Calculations on hexagonal AgAlSr [P-62m, hexagonal] with r2SCAN+SOC yield an atomic volume of 24.9 Å3/atom.